Computed values

Task: estimate the PBE result for La2MoFeSn2 (P-4m2, #115).
Answer: heat of formation -0.19 eV/atom

Q: What does PBE+U give for SrCuNiF6 (P-31c)?
A: The heat of formation is -2.78 eV/atom.

Q: What does PBE give for Hf2ZrTaO8 (C222, #21)?
A: The heat of formation is -3.25 eV/atom.

Task: estimate the RPBE result for NaC8 (Fddd, #70).
Answer: heat of formation -0.07 eV/atom

Task: estimate the PBE+D4 result for In3Se2S (Cm, #8) (remark: doubtful: it includes the strain energy of another functional's geometry).
Answer: heat of formation -0.54 eV/atom

Task: estimate the vdW-DF-C09 result for PbBiSbTe4 (I-4m2, #119).
Answer: heat of formation -0.08 eV/atom

Task: estimate the r2SCAN+rVV10 result for Ti4Co5Ni (P4/mmm, #123) (remark: doubtful: it includes the strain energy of another functional's geometry).
Answer: heat of formation -0.31 eV/atom

Task: estimate the r²SCAN result for SiSn (Cm, #8).
Answer: heat of formation 0.15 eV/atom

Task: estimate the PBE result for TiTaRu2Si4 (P2/m, #10).
Answer: heat of formation -0.51 eV/atom

Task: estimate the PBEsol result for ScGaS2Se (P2/m).
Answer: heat of formation -0.97 eV/atom

Q: What does PBE give for Cd2GeSiO6 (R3, #146)?
A: The heat of formation is -1.70 eV/atom.

Task: estimate the r²SCAN result for VSiO4 (I4_1md, #109).
Answer: heat of formation -2.77 eV/atom

Q: What does vdW-DF-C09 give for In2GaAlSe6 (P-6m2, #187)?
A: The heat of formation is -0.51 eV/atom.

Task: estimate the r²SCAN result for rock-salt germanium(II) selenide (Fm-3m, #225) (remark: doubtful: it includes the strain energy of another functional's geometry).
Answer: heat of formation -0.14 eV/atom
Experimentally, GeSe (Pnma) has a formation enthalpy of -50.3 kJ/mol (298.15 K).

Q: What does r²SCAN give for Y2Sc3InAs6 (Cm) (remark: doubtful: it includes the strain energy of another functional's geometry)?
A: The heat of formation is -1.37 eV/atom.

Task: estimate the PBEsol result for LaBi2AlO6 (R3).
Answer: heat of formation -2.19 eV/atom

Q: What does PET-MAD-S 1.6 (machine-learned potential) give for Pt2S2SeTe (P3m1, #156) (remark: doubtful: it includes the strain energy of another functional's geometry)?
A: The heat of formation is 0.09 eV/atom.

Task: estimate the PBE result for Tm3V2Ga6 (Pmmn, #59).
Answer: heat of formation -0.43 eV/atom

Q: What does PBEsol give for PbTiO3 (Amm2)?
A: The heat of formation is -2.39 eV/atom.
Measurements on PbTiO3 (P4mm) find a formation enthalpy of -1195 kJ/mol (298 K).

Q: What does vdW-DF2 give for Mg4Zn3O7 (R-3m, #166) (R-3m ordered phase, 29% dissimilar pairs) (remark: doubtful: it includes the strain energy of another functional's geometry)?
A: The heat of formation is -2.47 eV/atom.

Q: What does PBE+U give for GdGaSn2 (I-42d, #122)?
A: The heat of formation is -0.35 eV/atom.

Q: What does PBEsol give for Sn5SSe2Te2 (Imm2, #44)?
A: The heat of formation is -0.35 eV/atom.

Task: estimate the revPBE result for NbP (P-6m2).
Answer: heat of formation -0.99 eV/atom

Q: What does PBEsol give for Hf2GeSi3 (C2, #5)?
A: The heat of formation is -0.59 eV/atom.